First-principles data

Within HSEsol, Fr2MnI2Cl4 [I4/mmm] (+1% biaxial strain in the (001) plane, other dimensions held) is found to have a largest atomic spin magnetic moment of 3.664 μ_B, an elastic strain energy of -36.91 meV per atom and a ⟨σ_∥⟩ (tension positive) of 0.332 GPa.
Within MACE-MPA-0+D3(BJ) (machine-learned potential), InBa₂O₃Cl [P4/nmm] is found to have a V/N of 19.7 Å³/atom.
Within PET-MAD-S 1.6 (machine-learned potential), BaScSe2F [P4/mmm] is found to have a Voigt–Reuss–Hill shear modulus of 40.81 GPa, a Young's modulus (Voigt–Reuss–Hill average) of 100.3 GPa, a second-order elastic constant C11 of 123.4 GPa, a second-order elastic constant C12 of 31.43 GPa, a second-order elastic constant C13 of 23.87 GPa and a second-order elastic constant C33 of 151.5 GPa.
ordered BeCd₀.₅Hg₀.₅Te₂ [I4̄] was studied in r²SCAN0, where its calculated lowest direct bandgap equals 2.856 eV.